Calculated properties

ZnIrBr6 in P3 by PET-OMAD-S (machine-learned potential) -> θD from the mean sound velocity 129.7 K
TiAuIn₂ in P4/mmm, no. 123 by LDA -> D(E) averaged from about 0.2 eV below to about 0.2 eV above EF 0.529 states/eV per atom, average band velocity magnitude at EF 4.382 10⁵ m/s